According to HLE17, MoCuO4-III (remark: not the ground state) has a magnetization M of 0.2 Bohr magnetons per atom.
At the DFT (r2SCAN) level, Mo2W2TiC5 (space group P3m1) shows a magnetization M of 0.1 Bohr magnetons per atom.
According to PBEsol+SOC, CuSiO3 (space group Pmma) (ε_biax = +1% in the (001) plane) (remark: not the ground state) has a magnetization M of 0.2 Bohr magnetons per atom.
At the DFT (PBEsol) level, Cu2Co3Fe (space group P2/m) shows a magnetization M of 1.2 Bohr magnetons per atom.